{"compound": "tetragonal β-bismuth oxide", "system": "point defect Pb_Bi", "method": "HSE", "(+1/−1) thermodynamic transition level above the valence band edge [eV]": 1.11, "(+1/−1) thermodynamic transition level below the conduction band edge [eV]": 1.56}
{"compound": "ReI3", "space_group": "P21/m", "system": "I vacancy, site 4f at 0.15 0.59 0.98", "method": "HSE", "(+1/0) thermodynamic transition level above the valence band edge [eV]": 0.57, "(+1/0) thermodynamic transition level below the conduction band edge [eV]": 0.76}
{"compound": "Al5As3S3", "space_group": "Pmm2", "system": "point defect V_As, 1c lattice site at (0.5, 0, 0.26) in reduced coordinates", "method": "DD-RSH-CAM", "remark": "further charges may be stable", "(+3/+1) thermodynamic transition level above the valence band edge [eV]": 0.38, "(+3/+1) thermodynamic transition level below the conduction band edge [eV]": 2.29, "(+1/−1) thermodynamic transition level above the valence band edge [eV]": 1.37, "(+1/−1) thermodynamic transition level below the conduction band edge [eV]": 1.30}
{"compound": "WOBr4 (tungsten oxytetrabromide)", "space_group": "I4", "system": "point defect Br_O", "method": "r2SCAN+rVV10 with HSE06 band edges", "(+1/0) thermodynamic transition level above the valence band edge [eV]": 1.52, "(+1/0) thermodynamic transition level below the conduction band edge [eV]": 0.28}
{"compound": "GaAlO3", "space_group": "Pna21", "system": "F on O's site, site 4a at 0.15 0.83 0.82", "method": "r2SCAN with HSE06 band edges", "(+1/0) thermodynamic transition level above the valence band edge [eV]": 5.26, "(+1/0) thermodynamic transition level below the conduction band edge [eV]": 0.02}
{"compound": "Cu2CdSnS4 (copper cadmium tin sulfide)", "space_group": "Pmn21", "system": "point defect Cu_Cd", "method": "r2SCAN with HSE06 band edges", "(0/−1) thermodynamic transition level above the valence band edge [eV]": 0.11, "(0/−1) thermodynamic transition level below the conduction band edge [eV]": 1.02}
{"compound": "ZnTe (zinc telluride)", "system": "point defect In_Zn", "method": "DD-RSH-CAM", "(+1/−1) thermodynamic transition level above the valence band edge [eV]": 2.20, "(+1/−1) thermodynamic transition level below the conduction band edge [eV]": 0.60}
{"compound": "arsenopyrite-type RuSbTe", "space_group": "P21/c", "system": "N on Te's site", "method": "r2SCAN with HSE06 band edges", "(+3/+1) thermodynamic transition level above the valence band edge [eV]": 0.38, "(+3/+1) thermodynamic transition level below the conduction band edge [eV]": 0.69}